First-principles data

FeB4 on diamond(110); r2SCAN with HSE06 band edges (remark: this method failed its lab check); Schottky barrier to the conduction band 4.53 eV; Schottky barrier to the valence band 0.77 eV
tetragonal ZnSiAs2(101)/tetragonal ZnGeP2(101), lattice match 2; r2SCAN+rVV10 (remark: not checked against measurements); valence band offset (film relative to the substrate) 0.23 eV; conduction band offset (film relative to the substrate) 0.16 eV
Zn3Lu gate on a-HfO2; r2SCAN (remark: a learned potential made the glass); vacuum work function of the separated metal slab 3.246 eV; unrelaxed work of separation 2.373 J m⁻²
β-Al0.5In0.25Ga1.25O3/β-(AlxGa1−x)2O3 (x = 0.125) interface, strained to β-Ga2O3 (010); a dielectric-dependent hybrid + spin-orbit coupling; conduction band offset (second layer relative to the first layer) -0.001 eV; computed band gap of the first layer 5.172 eV; computed band gap of the second layer 5.240 eV
Mo5Si3 on CdTe(001); r2SCAN with HSE06 band edges (remark: this method failed its lab check); Schottky barrier to the conduction band 0.47 eV; Schottky barrier to the valence band 0.77 eV
Cd0.4375Mg0.5625S0.4375Se0.5625/InxGa1−xAs (x = 0.6875) interface, strained to Cd0.125Mg0.875Se (110); HSE06 + spin-orbit coupling; valence band offset (first layer relative to the second layer) -1.528 eV; computed band gap of the first layer 2.645 eV; computed band gap of the second layer 0.445 eV
orthorhombic antiperovskite Ba3GeO(010)/tetragonal Cu2WS4(001); r2SCAN+rVV10 with HSE06 band edges; valence band offset (film relative to the substrate) 1.84 eV; conduction band offset (film relative to the substrate) 0.12 eV
CuAu(101) in contact with diamond-type C(001); r2SCAN+rVV10; interfacial separation 1.94 Å